amorphous InGaZnO4, O atom (bonded to 1 In, 1 Ga and 1 Zn; 3.08 Å from the defect) at an O vacancy (charge 0; the missing O was bonded to 1 In, 1 Ga and 1 Zn; nearest metals Ga at 1.7 Å, Zn at 1.8 Å, In at 2.4 Å, Zn at 3.2 Å and In at 3.4 Å)
functional: LAK on r2SCAN geometries
remark: such values missed their lab check; a learned potential made the glass
¹⁷O NMR quadrupolar coupling parameter C_Q: 3.13 MHz